Simulation summary

r²SCAN predicts that La$_3$Rh$_2$Ga$_3$ (C2/m) has an ω$_p$ of 2.85 eV, a root mean square (RMS) electron velocity on the Fermi surface of 4.01 ×10⁵ m/s, a ρλ of 25.7 ×10⁻¹⁶ Ω m², a lowest plasma frequency ω$_p$ of 2.43 eV, a ħω_p (max) of 3.32 eV and a resistivity–mean free path product along the best axis of 19.7 ×10⁻¹⁶ Ω m².

r²SCAN gives Ba$_3$Zn$_2$Si$_2$ (C2/m) an ω$_p$ of 2.04 eV, a root mean square (RMS) electron velocity on the Fermi surface of 2.82 ×10⁵ m/s, a ρλ of 37.4 ×10⁻¹⁶ Ω m², a lowest plasma frequency ω$_p$ of 1.52 eV, a ħω_p (max) of 2.57 eV and a resistivity–mean free path product along the best axis of 24.0 ×10⁻¹⁶ Ω m².